| formula | space group | method | result |
|---|---|---|---|
| RbKB2Br8 | R-3 | r2SCAN+rVV10 | shortest B–Br distance 2.01 Å; shortest K–Br distance 3.31 Å; shortest Rb–Br distance 3.55 Å |
| UNbO5 | #17 | r2SCAN+U | shortest Nb–O distance 1.76 Å; shortest U–O distance 2.05 Å |
| K2MoI4Cl2 | #12 | r2SCAN+U+rVV10 | shortest Mo–Cl distance 2.37 Å; shortest Mo–I distance 2.80 Å; shortest K–Cl distance 3.25 Å |
| RaIrF6 | #166 | DFT (r2SCAN) | shortest Ir–F distance 1.95 Å; shortest Ra–F distance 2.87 Å |
| ruthenium monohydride (RuH) | #225 | DFT (r2SCAN) | shortest Ru–H distance 1.98 Å |
| CsHIF7 | P-1 | DFT (r2SCAN) | shortest H–F distance 1.00 Å; shortest I–F distance 1.87 Å; shortest Cs–F distance 2.96 Å |
| Ca2Rh4Sn3 | #64 | DFT (r2SCAN) | shortest Rh–Sn distance 2.62 Å; shortest Ca–Rh distance 2.91 Å |
| FrAu3 | #12 | DFT (r2SCAN) | shortest Au–Au distance 2.74 Å; shortest Fr–Au distance 3.41 Å |
| Ba3Ag3In | #63 | DFT (r2SCAN) | shortest Ag–Ag distance 2.91 Å; shortest Ag–In distance 2.96 Å; shortest Ba–Ag distance 3.40 Å |
| CaCdFeF6 | #102 | r2SCAN+U | shortest Fe–F distance 2.03 Å; shortest Cd–F distance 2.19 Å; shortest Ca–F distance 2.22 Å |
| SrZrV2O8 | #12 | DFT (r2SCAN) | shortest V–O distance 1.64 Å; shortest Zr–O distance 2.07 Å; shortest Sr–O distance 2.57 Å |
| Bi2HgNpO8 | #65 | DFT (r2SCAN) | shortest Np–O distance 1.98 Å; shortest Hg–O distance 2.08 Å; shortest Bi–O distance 2.29 Å |
| Ca2PtGa7 | #115 | DFT (r2SCAN) | shortest Ga–Ga distance 2.48 Å; shortest Pt–Ga distance 2.55 Å; shortest Ca–Ga distance 3.19 Å |
| Mn6VO12 | #148 | r2SCAN+U | shortest V–O distance 1.87 Å; shortest Mn–O distance 1.89 Å |
| ordered Hf0.5Zr0.5Pt | #38 | DFT (r2SCAN) | shortest Zr–Pt distance 2.75 Å; shortest Hf–Pt distance 2.76 Å |
| CoSc2O4 | #227 | r2SCAN+U | shortest Co–O distance 2.03 Å; shortest Sc–O distance 2.11 Å |